Computed values

r2SCAN+U gives Li2VCl4 [Cmmm] an enthalpy of formation of -1.87 eV/atom. r2SCAN gives Ca4Au3Sn [R-3m] an enthalpy of formation of -0.81 eV/atom. r2SCAN gives Zr6TiIn5 [P2/m] an enthalpy of formation of -0.36 eV/atom. r2SCAN+rVV10 predicts that C21H14F2OS [P2_1] has an enthalpy of formation of -0.13 eV/atom. r2SCAN predicts that MgMn2C [P6_3/mmc] has an enthalpy of formation of 0.00 eV/atom. r2SCAN gives Ba2Sn7 [R-3m] an enthalpy of formation of -0.29 eV/atom. r2SCAN predicts that LuNbB4 [P6/mmm] has an enthalpy of formation of -0.87 eV/atom. r2SCAN gives La2RhSi [P2_1/m] an enthalpy of formation of -0.81 eV/atom. r2SCAN+rVV10 gives C16H18Br2Sn [P2_1] an enthalpy of formation of -0.09 eV/atom. r2SCAN gives ordered Hf0.5Ti0.5CuSi2 [P4mm] an enthalpy of formation of -0.45 eV/atom. r2SCAN predicts that LaRhAs [P6_3/mmc] has an enthalpy of formation of -1.26 eV/atom. r2SCAN predicts that K3AmSi2O7 [Cmcm] has an enthalpy of formation of -2.78 eV/atom. r2SCAN gives MnNi9Si2 [P4/mmm] an enthalpy of formation of -0.34 eV/atom. r2SCAN predicts that La4Ir2Au5 [P2/m] has an enthalpy of formation of -0.81 eV/atom. r2SCAN predicts that Hf3Ti2Al4 [C2/m] has an enthalpy of formation of -0.35 eV/atom. r2SCAN+rVV10 gives C2H5FeN2O3S [C2/c] an enthalpy of formation of -0.33 eV/atom. r2SCAN gives Ca2In5Sn5 [P-1] an enthalpy of formation of -0.21 eV/atom. r2SCAN gives Hf5MnSn2 [I4/mcm] an enthalpy of formation of -0.34 eV/atom. r2SCAN predicts that YMnIrGe2 [I-4m2] has an enthalpy of formation of -0.77 eV/atom. r2SCAN+rVV10 predicts that Cd2Sb3Br [C2/c] has an enthalpy of formation of -0.28 eV/atom. r2SCAN+rVV10 gives RbZnNpTe3 [Cmcm] an enthalpy of formation of -1.13 eV/atom. r2SCAN predicts that Ti2VPd [P4_2/mmc] has an enthalpy of formation of -0.29 eV/atom. r2SCAN gives Nb2CoIr5 [Amm2] an enthalpy of formation of -0.58 eV/atom. r2SCAN+rVV10 predicts that C16H14BaO8 [C2/c] has an enthalpy of formation of -0.58 eV/atom.